First-principles data

HSE06 hybrid DFT predicts that Ta on Hf's site in HfO2 [Pca21] (charge -2, spin 1/2, about C1 symmetry, nucleus: Hf with 7 O at 2.05 to 2.44 Å, 3.09 Å from the atom with the most spin) (remark: this charge is never the stable one; the electron may be partly the host's own) has a spin density integrated over the atom's Voronoi cell of 0.070 electrons, a site-projected net spin of s character (PAW sphere) of 0.001 electrons, a PAW-sphere p spin population of the atom of 0.002 electrons and an atomic d spin population ρd (PAW sphere) of 0.044 electrons. PBEsol on HSE06 geometries predicts that a defect pair of a boron-for-carbon substitution and a phosphorus-for-carbon substitution in 4H-CSi (4H polytype, charge +1, spin 1/2, on the quasi-cubic site of C and the quasi-cubic site of C, about C1 symmetry, nucleus: P with 4 Si at 2.15 to 2.17 Å, part of the defect, 3.02 Å from the atom with the most spin) has a spin density integrated over the atom's Voronoi cell of 0.077 electrons.